First-principles data

formula & symmetry & case & theory & remark & result \\
\hline
AlZn2Ta & P4/mmm & - & r2SCAN & - & calculated band gap 0.00 eV \\
ScYLi2SeS3 & Pm & - & r2SCAN & - & density 3.375 g/cm^3; average nearest-neighbor distance 2.644 Å; cell length a 6.609 Å; b 3.839 Å; lattice parameter c 6.676 Å; ∠(a, c) of the conventional cell 110.3 deg \\
IrCsSe2 & P-3m1 & - & HSE06 & - & calculated E_g (direct) 2.247 eV; hole effective mass m_h* harmonically averaged over directions 0.865 m_e; isotropic shear modulus μ (Hill approximation) 36.38 GPa; VRH-averaged elastic modulus E 91.61 GPa; elastic tensor component C11 134.2 GPa; elastic tensor component C12 41.53 GPa \\
La2CdSiO6 & R-3 & - & r2SCAN & - & volume per atom 12.3 Å³ per atom \\
AlCe3N & Pm-3m & - & PBEsol & - & volume per atom 22.0 Å³ per atom \\
MoWNbTa & P4mm & - & r2SCAN & - & room-temperature resistivity 5.0 μΩ cm \\
V6PtCd & Pm-3 & on the lattice of V6PtIn & r2SCAN & doubtful & e-ph coupling constant 0.944; mean free path of electrons at 300 K 1.081 nm \\
CuRhCa2N & P4/mmm & - & HSE06 & - & volume per atom 18.8 Å³ per atom \\
Pb9GdLa2 & P-3m1 & - & PBEsol & - & magnetization M 0.56 μ_B/atom \\
Mg3ZnSi2O8 & Cm & +1% uniaxial strain along [001] & rigid-ion Morse (force field) & - & lowest zone-centre optic mode frequency (negative when imaginary) 69.53 cm-1 \\
WCdBa2O6 & I4/m & pressure: 2 GPa & PBEsol & - & volume per atom 14.1 Å³ per atom \\
Al2CuSe4 & I-42m & - & AM05 & - & E_form -0.57 eV atom⁻¹ \\
Ga3InP2As2 & R3m & under +2.25% shear between [0001] and [1-100] & MACE-MPA-0 (machine-learned potential) & - & lowest zone-centre optic mode frequency (negative when imaginary) 43.56 cm-1 \\
InNaS & Cmcm & - & PET-MAD-S 1.6 (machine-learned potential) & - & volume per atom 25.1 Å³ per atom \\
Pb2GeSn & Pmm2 & - & LDA & - & lowest zone-centre optic mode frequency (negative when imaginary) 22.60 cm-1 \\
HfCaSb & P4/nmm & - & optB88-vdW & - & volume per atom 26.0 Å³ per atom \\
H5NBr2 & Imm2 & at 2 GPa & HSE06+D3 & - & calculated E_g (direct) 5.968 eV \\
V2Zr2CN & P2/m & - & SG4 & - & density of states N(E) averaged over approximately E_F ± 0.2 eV 0.650 states/eV per atom \\
Ag2Mg2Ca & I4/mmm & (100) plane strained biaxially by +1% & PBEsol & doubtful: the k-mesh, or the interpolation on it, may be too coarse; without LO-TO splitting & highest phonon wavenumber at q = 0 (without LO–TO splitting) 281 cm-1 \\
SnTiSr4O8 & C2/m & - & r2SCAN & without LO-TO splitting & highest phonon wavenumber at q = 0 (without LO–TO splitting) 813 cm-1 \\
TaVGe4 & C2/m & - & BEEF-vdW & - & density of states N(E) averaged over approximately E_F ± 0.2 eV 0.376 states/eV per atom \\
AlBN2 & Pmn21 & (100) plane strained biaxially by +1% & PBEsol on HSE06 bands with spin–orbit coupling & - & orientation-averaged electron mobility at 300 K 195.3 cm²/Vs; average electron mobility in the strained plane at 300 K 201.3 cm²/Vs; electron mobility perpendicular to the strained plane at 300 K 183.3 cm²/Vs; μ_p at 300 K (isotropic average) 62.13 cm²/Vs; mean μ_p within the strained plane at T = 300 K 25.15 cm²/Vs; μ_h,⊥ (⊥ to strained plane, T = 300 K) 136.1 cm²/Vs \\
InAgAu4 & C2/m & - & PBEsol & - & lowest zone-centre optic mode frequency (negative when imaginary) 52.93 cm-1 \\
NaCdIrH6 & F-43m & at 7.5 GPa & PBEsol & - & volume per atom 8.3 Å³ per atom \\
MgLiNaS2 & I-4m2 & - & PBEsol & - & average electron effective mass 0.27 m_e \\
Zn2Hg2CdS5 & R3m & - & r2SCAN & without LO-TO splitting & highest phonon wavenumber at q = 0 (without LO–TO splitting) 336 cm-1 \\
T′-phase CuLa2O4 & - & (001) plane strained biaxially by -1% & PBEsol+DMFT & - & calculated band gap 0.00 eV \\
CoNiIn2 & P4/mmm & - & r2SCAN & without LO-TO splitting & highest phonon wavenumber at q = 0 (without LO–TO splitting) 191 cm-1 \\
Cd2MgS2Te & P3m1 & pressure: 1.5 GPa & r2SCAN & - & volume per atom 26.9 Å³ per atom \\
RhMnCaP2 & I-4m2 & [100] axis strained uniaxially by -1% & MACE-MPA-0 (machine-learned potential) & - & volume per atom 15.6 Å³ per atom \\
ZnCd3S2Te2 & Fmm2 & - & mBJ & - & hole effective mass m_h* harmonically averaged over directions 0.408 m_e \\
AlGa2InP4 & R3m & at the lattice parameters of InGa2AlAs4 & HSE06 & - & calculated E_g (direct) 1.327 eV \\